Simulation summary

NbVP [Pnma] | r²SCAN | volume-normalised absorption cross-section of a small spherical particle in water over 400–700 nm 12 μm²/μm³ | volume-normalised absorption cross-section of a small spherical particle in water over 700–1350 nm 4.6 μm²/μm³
Sc$_{4}$IrGa$_{3}$ intermetallic [Pmm2] | r²SCAN | Ga 4p PDOS per atom integrated over occupied states 2.5 | centroid of the occupied Ga 4p PDOS (E$_{F}$ = 0) -2.48 eV
vanadium iron boride VFeB [Cmcm] | r²SCAN | smallest boron–boron separation d$_{min}$ 1.75 Å | shortest V–B bond length 2.22 Å | shortest Fe–B bond length 2.23 Å
BaCu$_{2}$Ga$_{2}$ intermetallic [C2/c] | r²SCAN | CIE L* 78 | a* value -1 | colour coordinate b* 5 | CIELAB chroma C* 5
O$_{8}$Pa$_{2}$Te [C2/m] | r²SCAN | convex hull distance ΔE$_{hull}$ 0.0 meV per atom | cohesion energy 6.26 eV per atom | mass density 8.39 g/cc | heat of formation with spin-orbit effects included -2.835 eV per atom
Cu2Mn(PO4)2 [P1] | r2SCAN+U | B/G 2.10 | longitudinal wave speed c$_{L}$ 5.78 km/s | transverse acoustic velocity 3.12 km/s | mean sound velocity v$_{m}$ 3.48 km/s | T$_{Debye}$ 461 K | minimum lattice thermal conductivity κ$_{min}$ 1.3 W m-1 K-1
Ba$_{2}$MgAu intermetallic [P4/mmm] | r²SCAN | atomic volume 36.4 Å3/atom
CaPd2Al3 [P6/mmm] | r²SCAN | magnitude of C$_{Q}$(Al) 8.05 MHz | highest nuclear quadrupole resonance frequency of aluminum 2.13 MHz
strontium silver gallium germanide SrAgGaGe$_{2}$ [I$\bar{4}$m2] | r²SCAN | unscreened Drude plasma energy 3.21 eV | lowest plasmon energy 13.28 eV | total solar absorptance of an opaque surface 45 % | VLT (10 nm film) 19 % | hyperbolic bandwidth 0.00 eV | mean interband ε″ (800–2500 nm) 31
Ho$_{3}$NOSe$_{2}$ [C2/m] | HSE06 (remark: 4f levels left out) | calculated smallest direct band-gap energy E$_{g}$,dir 2.99 eV
AgPbRhF6 [P42nm] | r²SCAN | average volume of silver atoms by Bader partitioning 20.4 Å³ | average volume of lead atoms by Bader partitioning 22.5 Å³ | average volume of rhodium atoms by Bader partitioning 12.3 Å³ | average volume of fluorine atoms by Bader partitioning 15.2 Å³
C$_{9}$H$_{15}$N$_{5}$O$_{3}$ [P$\bar{1}$] | r2SCAN+rVV10 | elastic stiffness constant C$_{11}$ 19.3 GPa | elastic stiffness constant C$_{12}$ 13.7 GPa | elastic stiffness constant C$_{13}$ 10.8 GPa | elastic stiffness constant C$_{22}$ 47.1 GPa | elastic stiffness constant C$_{23}$ 11.5 GPa | elastic stiffness constant C$_{33}$ 36.9 GPa
cesium uranium oxide CsUO$_{3}$ [Pm$\bar{3}$m] | r2SCAN+U | principal EFG component V$_{zz}$ at the Cs site 0.00 ×10²¹ V/m² | principal EFG component V$_{zz}$ at the U site 0.00 ×10²¹ V/m² | principal EFG component V$_{zz}$ at the O site 2.60 ×10²¹ V/m² | O quadrupolar asymmetry parameter η$_{Q}$ 0.00 | magnitude of C$_{Q}$(O) 1.61 MHz | highest nuclear quadrupole resonance frequency of oxygen 0.482 MHz
manganese cobalt zinc nitride Mn$_{2}$CoZnN [P4/mmm] | r²SCAN | mean interband ε″ (800–2500 nm) 25
iron gallium silicide Fe$_{2}$GaSi [Pm$\bar{3}$m] | r²SCAN | volume-normalised absorption cross-section of a small spherical particle in water over 400–700 nm 14 μm²/μm³ | volume-normalised absorption cross-section of a small spherical particle in water over 700–1350 nm 8.1 μm²/μm³
FeGa$_{2}$Ir$_{2}$MgTi$_{2}$ [P$\bar{4}$m2] | r²SCAN | shortest Ti–Fe bond length 2.60 Å | shortest Ti–Ir bond length 2.60 Å | shortest Fe–Ga bond length 2.62 Å | shortest Ir–Ga bond length 2.62 Å | shortest Mg–Ga bond length 2.69 Å